Simulation summary

[HSE06] TiCrO4 in Cc, #9: enthalpy of formation = -2.5 eV/atom
[r²SCAN+rVV10] LiScGeS4 in Cmcm: enthalpy of formation = -1.2 eV/atom
[r2SCAN] W3Ru3Cd in P4/nmm: enthalpy of formation = 0.2 eV/atom
[r²SCAN+rVV10] rock-salt LiBr in Fm-3m: enthalpy of formation = -1.7 eV/atom [expt.: formation enthalpy -83.9 kcal/mol (NaCl type, 298 K)]